First-principles data

## substitutional platinum on an tantalum site in a-Ta4N5, averaged over sites
PBEsol on r²SCAN geometries results
remark: not checked against measurements; a learned potential made the glass; some hops differ from the host atom's; only 1 site gave a value; sites were chosen for an easy hop of the host's atom
solute–vacancy binding energy for an adjacent Ta vacancy (positive = attraction): -0.12 eV
activation energy of the vacancy hop relative to that of Ta itself (difference in barriers minus vacancy binding): 1.14 eV

## substitutional iridium on an tantalum site in a-Ta4N5, averaged over sites
r2SCAN results
remark: not checked against measurements; a learned potential made the glass; some hops differ from the host atom's; only 2 sites gave a value; sites were chosen for an easy hop of the host's atom
solute–vacancy binding energy for an adjacent Ta vacancy (positive = attraction): -0.69 eV
activation energy of the vacancy hop relative to that of Ta itself (difference in barriers minus vacancy binding): 0.91 eV

## In on Ta's site in amorphous Ta75Si25, mean over sites
r2SCAN results
remark: not checked against measurements; a learned potential made the glass; only 2 sites gave a value; sites were chosen for an easy hop of the host's atom
solute–vacancy binding energy for an adjacent Ta vacancy (positive = attraction): 0.32 eV

## substitutional beryllium on an tantalum site in a-Ta39Al14N47, averaged over sites
PBEsol on r²SCAN geometries results
remark: not checked against measurements; a learned potential made the glass; only 1 site gave a value; sites were chosen for an easy hop of the host's atom
solute–vacancy binding energy for an adjacent Ta vacancy (positive = attraction): 0.10 eV
activation energy of the vacancy hop relative to that of Ta itself (difference in barriers minus vacancy binding): -1.57 eV

## substitutional antimony on an tantalum site in a-TaB2, averaged over sites
RPBE on r²SCAN geometries results
remark: not checked against measurements; a learned potential made the glass; sites were chosen for an easy hop of the host's atom
solute–vacancy binding energy for an adjacent Ta vacancy (positive = attraction): 0.54 eV

## substitutional iridium on an tantalum site in a-Ta2N, averaged over sites
r2SCAN results
remark: not checked against measurements; a learned potential made the glass; some hops don't start from their lowest state; only 1 site gave a value; sites were chosen for an easy hop of the host's atom
solute–vacancy binding energy for an adjacent Ta vacancy (positive = attraction): 0.88 eV

## substitutional zinc on an tantalum site in a-Ta39Al14N47, averaged over sites
r2SCAN results
remark: not checked against measurements; a learned potential made the glass; only 2 sites gave a value; sites were chosen for an easy hop of the host's atom
solute–vacancy binding energy for an adjacent Ta vacancy (positive = attraction): -0.06 eV
barrier to jump into a neighbouring Ta vacancy: 0.24 eV
activation energy of the vacancy hop relative to that of Ta itself (difference in barriers minus vacancy binding): -1.72 eV